## unsupported 6-cation-layer ZrO₂ (101) slab cleaved from the tetragonal P42/nmc phase, indexed on a 3.6 × 3.6 × 5.2 Å cell, bare, doped with 1 Ba for Zr and 1 O vacancy per 45 Å² cell, dopants in the outermost cation layer
r2SCAN+rVV10 results
remark: not checked against measurements
average bond-vector distortion on doping, cation layer 1 counted from the dopant side: 0.60 Å
average bond-vector distortion on doping, cation layer 2 counted from the dopant side: 0.24 Å
average bond-vector distortion on doping, cation layer 3 counted from the dopant side: 0.06 Å
average bond-vector distortion on doping, cation layer 4 counted from the dopant side: 0.01 Å
average bond-vector distortion on doping, cation layer 5 counted from the dopant side: 0.01 Å
average bond-vector distortion on doping, cation layer 6 counted from the dopant side: 0.01 Å

## unsupported (101) thin film of I41/amd anatase TiO₂ with a thickness of 6 metal-atom layers, 2×1 cell, bare, doped with 2 Ga for Ti and 1 O vacancy per 39 Å² cell, dopants in the second cation layer
r2SCAN+rVV10 results
remark: not checked against measurements
average bond-vector distortion on doping, cation layer 1 counted from the dopant side: 0.09 Å
average bond-vector distortion on doping, cation layer 2 counted from the dopant side: 0.55 Å
average bond-vector distortion on doping, cation layer 3 counted from the dopant side: 0.07 Å
average bond-vector distortion on doping, cation layer 4 counted from the dopant side: 0.02 Å
average bond-vector distortion on doping, cation layer 5 counted from the dopant side: 0.01 Å
average bond-vector distortion on doping, cation layer 6 counted from the dopant side: 0.00 Å

## free-standing wurtzite (P6_3mc) AlN(0001) slab with 7 cation layers, 2×2 cell, with 3 × (OH⁻ added on the positive face and H⁺ added on the negative face), doped with 1 Sc for Al per 33 Å² cell, dopants in the middle layers
r2SCAN+rVV10 results
remark: not checked against measurements
mean change on doping in the bond vectors of cation layer 1, counted from the polarization's positive face: 0.01 Å
mean change on doping in the bond vectors of cation layer 2, counted from the polarization's positive face: 0.02 Å
mean change on doping in the bond vectors of cation layer 3, counted from the polarization's positive face: 0.05 Å
mean change on doping in the bond vectors of cation layer 4, counted from the polarization's positive face: 0.08 Å
mean change on doping in the bond vectors of cation layer 5, counted from the polarization's positive face: 0.04 Å
mean change on doping in the bond vectors of cation layer 6, counted from the polarization's positive face: 0.01 Å

## freestanding (1̄11)-oriented monoclinic Hf₀.₅Zr₀.₅O₂ (P21/c) thin film with a thickness of 6 cation layers, Hf and Zr in alternate planes, bare, doped with 1 Be for Hf and 1 O vacancy per 44 Å² cell, dopants in the second cation layer
r2SCAN+rVV10 results
remark: not checked against measurements; includes a move of the O vacancy to the surface
average bond-vector distortion on doping, cation layer 1 counted from the dopant side: 0.90 Å
average bond-vector distortion on doping, cation layer 2 counted from the dopant side: 0.53 Å
average bond-vector distortion on doping, cation layer 3 counted from the dopant side: 0.14 Å
average bond-vector distortion on doping, cation layer 4 counted from the dopant side: 0.06 Å
average bond-vector distortion on doping, cation layer 5 counted from the dopant side: 0.03 Å
average bond-vector distortion on doping, cation layer 6 counted from the dopant side: 0.02 Å

## a free-standing (101) film of 6 cation layers cut from anatase (I41/amd) TiO2, 2×1 cell, bare, doped with 1 Ca for Ti and 1 O vacancy per 39 Å² cell, dopants in the second cation layer
r2SCAN+rVV10 results
remark: not checked against measurements
average bond-vector distortion on doping, cation layer 1 counted from the dopant side: 0.12 Å
average bond-vector distortion on doping, cation layer 2 counted from the dopant side: 0.58 Å
average bond-vector distortion on doping, cation layer 3 counted from the dopant side: 0.09 Å
average bond-vector distortion on doping, cation layer 4 counted from the dopant side: 0.03 Å
average bond-vector distortion on doping, cation layer 5 counted from the dopant side: 0.02 Å
average bond-vector distortion on doping, cation layer 6 counted from the dopant side: 0.01 Å

## antipolar Pbca Hf₀.₅Zr₀.₅O₂ (001) slab in vacuum (6 cation layers), indexed on a 10.0 × 5.2 × 5.1 Å cell, Hf and Zr in alternate planes, bare, doped with 1 Si for Hf per 53 Å² cell, dopants in the outermost cation layer
r2SCAN+rVV10 results
remark: not checked against measurements
average bond-vector distortion on doping, cation layer 1 counted from the dopant side: 0.72 Å
average bond-vector distortion on doping, cation layer 2 counted from the dopant side: 0.20 Å
average bond-vector distortion on doping, cation layer 3 counted from the dopant side: 0.09 Å
average bond-vector distortion on doping, cation layer 4 counted from the dopant side: 0.04 Å
average bond-vector distortion on doping, cation layer 5 counted from the dopant side: 0.01 Å
average bond-vector distortion on doping, cation layer 6 counted from the dopant side: 0.01 Å

## a free-standing (-111) film of 6 cation layers cut from monoclinic (P21/c) Hf0.5Zr0.5O2, Hf and Zr in alternate planes, bare, doped with 1 Sr for Hf and 1 O vacancy per 44 Å² cell, dopants in the middle layers
r2SCAN+rVV10 results
remark: not checked against measurements
layer-resolved mean bond-vector change on doping, cation layer 1 from either surface, face-averaged: 0.07 Å
layer-resolved mean bond-vector change on doping, cation layer 2 from either surface, face-averaged: 0.10 Å
layer-resolved mean bond-vector change on doping, cation layer 3 from either surface, face-averaged: 0.34 Å

## free-standing wurtzite (P6_3mc) AlN(101̄0) slab with 6 cation layers, 3×2 cell, bare, doped with 1 Ga for Al per 92 Å² cell, dopants in the second cation layer
r2SCAN+rVV10 results
remark: not checked against measurements
average bond-vector distortion on doping, cation layer 1 counted from the dopant side: 0.01 Å
average bond-vector distortion on doping, cation layer 2 counted from the dopant side: 0.02 Å
average bond-vector distortion on doping, cation layer 3 counted from the dopant side: 0.00 Å
average bond-vector distortion on doping, cation layer 4 counted from the dopant side: 0.00 Å
average bond-vector distortion on doping, cation layer 5 counted from the dopant side: 0.00 Å
average bond-vector distortion on doping, cation layer 6 counted from the dopant side: 0.00 Å

## isolated slab of 6 cation layers cleaved from bulk rutile SnO₂ (P42/mnm) along the (110) plane, 2×1 cell, bare, doped with 1 Ti for Sn per 43 Å² cell, dopants in the middle layers
r2SCAN+rVV10 results
remark: not checked against measurements
layer-resolved mean bond-vector change on doping, cation layer 1 from either surface, face-averaged: 0.01 Å
layer-resolved mean bond-vector change on doping, cation layer 2 from either surface, face-averaged: 0.01 Å
layer-resolved mean bond-vector change on doping, cation layer 3 from either surface, face-averaged: 0.03 Å

## unsupported 6-cation-layer HfO₂ (101) slab cleaved from the tetragonal P42/nmc phase, indexed on a 3.6 × 3.6 × 5.2 Å cell, bare, doped with 1 Ba for Hf and 1 O vacancy per 45 Å² cell, dopants in the middle layers
r2SCAN+rVV10 results
remark: not checked against measurements; includes the doped film's leaving its phase
layer-resolved mean bond-vector change on doping, cation layer 1 from either surface, face-averaged: 0.51 Å
layer-resolved mean bond-vector change on doping, cation layer 2 from either surface, face-averaged: 0.54 Å
layer-resolved mean bond-vector change on doping, cation layer 3 from either surface, face-averaged: 0.55 Å

## freestanding MgO thin film with (100) surfaces and 7 cation layers derived from the Fm-3m rocksalt structure, 3×3 cell, bare, doped with 1 Be for Mg per 79 Å² cell, dopants in the outermost cation layer
r2SCAN+rVV10 results
remark: not checked against measurements
average bond-vector distortion on doping, cation layer 1 counted from the dopant side: 0.16 Å
average bond-vector distortion on doping, cation layer 2 counted from the dopant side: 0.05 Å
average bond-vector distortion on doping, cation layer 3 counted from the dopant side: 0.02 Å
average bond-vector distortion on doping, cation layer 4 counted from the dopant side: 0.00 Å
average bond-vector distortion on doping, cation layer 5 counted from the dopant side: 0.00 Å
average bond-vector distortion on doping, cation layer 6 counted from the dopant side: 0.00 Å

## vacuum-separated Hf₀.₅Zr₀.₅O₂ (100) slab containing 6 cation planes and constructed from the non-centrosymmetric orthorhombic structure (space group Pca2_1), polar axis c, Hf and Zr in alternate planes, 1×2 cell, bare, doped with 2 Ga for Hf and 1 O vacancy per 51 Å² cell, dopants in the middle layers
r2SCAN+rVV10 results
remark: not checked against measurements; the doped film is only metastable
layer-resolved mean bond-vector change on doping, cation layer 1 from the higher-E_vac face of the pristine film: 0.28 Å
layer-resolved mean bond-vector change on doping, cation layer 2 from the higher-E_vac face of the pristine film: 0.52 Å
layer-resolved mean bond-vector change on doping, cation layer 3 from the higher-E_vac face of the pristine film: 0.61 Å
layer-resolved mean bond-vector change on doping, cation layer 4 from the higher-E_vac face of the pristine film: 0.41 Å
layer-resolved mean bond-vector change on doping, cation layer 5 from the higher-E_vac face of the pristine film: 0.12 Å
layer-resolved mean bond-vector change on doping, cation layer 6 from the higher-E_vac face of the pristine film: 0.08 Å

## unsupported 6-cation-layer ZrO₂ (101) slab cleaved from the tetragonal P42/nmc phase, indexed on a 3.6 × 3.6 × 5.2 Å cell, bare, doped with 1 Sn for Zr per 45 Å² cell, dopants in the second cation layer
r2SCAN+rVV10 results
remark: not checked against measurements
average bond-vector distortion on doping, cation layer 1 counted from the dopant side: 0.17 Å
average bond-vector distortion on doping, cation layer 2 counted from the dopant side: 0.12 Å
average bond-vector distortion on doping, cation layer 3 counted from the dopant side: 0.05 Å
average bond-vector distortion on doping, cation layer 4 counted from the dopant side: 0.02 Å
average bond-vector distortion on doping, cation layer 5 counted from the dopant side: 0.01 Å
average bond-vector distortion on doping, cation layer 6 counted from the dopant side: 0.00 Å

## freestanding (111)-oriented monoclinic Hf₀.₅Zr₀.₅O₂ (P21/c) thin film with a thickness of 6 cation layers, Hf and Zr in alternate planes, bare, doped with 1 Ti for Hf per 49 Å² cell, dopants in the outermost cation layer
r2SCAN+rVV10 results
remark: not checked against measurements
average bond-vector distortion on doping, cation layer 1 counted from the dopant side: 0.20 Å
average bond-vector distortion on doping, cation layer 2 counted from the dopant side: 0.06 Å
average bond-vector distortion on doping, cation layer 3 counted from the dopant side: 0.02 Å
average bond-vector distortion on doping, cation layer 4 counted from the dopant side: 0.01 Å
average bond-vector distortion on doping, cation layer 5 counted from the dopant side: 0.01 Å
average bond-vector distortion on doping, cation layer 6 counted from the dopant side: 0.00 Å

## antipolar Pbca ZrO₂ (001) slab in vacuum (6 cation layers), indexed on a 10.1 × 5.3 × 5.1 Å cell, bare, doped with 2 Al for Zr and 1 O vacancy per 53 Å² cell, dopants in the middle layers
r2SCAN+rVV10 results
remark: not checked against measurements; the doped film is only metastable
layer-resolved mean bond-vector change on doping, cation layer 1 from either surface, face-averaged: 0.22 Å
layer-resolved mean bond-vector change on doping, cation layer 2 from either surface, face-averaged: 0.34 Å
layer-resolved mean bond-vector change on doping, cation layer 3 from either surface, face-averaged: 0.50 Å

## a free-standing (100) film of 6 cation layers cut from polar orthorhombic (Pca21) HfO2, polar axis c, 1×2 cell, bare, doped with 1 Al for Hf and 1 F for O per 51 Å² cell, dopants in the second cation layer
r2SCAN+rVV10 results
remark: not checked against measurements; includes a lasting rearrangement of the host
average bond-vector distortion on doping, cation layer 1 counted from the dopant side: 0.60 Å
average bond-vector distortion on doping, cation layer 2 counted from the dopant side: 0.31 Å
average bond-vector distortion on doping, cation layer 3 counted from the dopant side: 0.08 Å
average bond-vector distortion on doping, cation layer 4 counted from the dopant side: 0.03 Å
average bond-vector distortion on doping, cation layer 5 counted from the dopant side: 0.02 Å
average bond-vector distortion on doping, cation layer 6 counted from the dopant side: 0.01 Å